DFT results

Task: estimate the DFT (r2SCAN) result for Tl$_2$BaMo$_2$O$_8$ [R$\bar{3}$m, #166].
Answer: electron DOS mass m$_{de}$ 7.6 mₑ, 300 K effective density of conduction-band states N$_C$ 5.3e+20 cm^-3, energy offset of the second conduction band from the first 0.00 eV, m$_h$* 1.3 mₑ, DOS effective mass m*$_{DOS}$ (holes) 2.6 mₑ and N$_v$ at 300 K 1e+20 cm^-3

Q: What does DFT (r2SCAN) give for BaAs$_2$O$_6$ [P6$_3$/mcm, #193]?
A: The effective mass of electrons is 0.51 mₑ.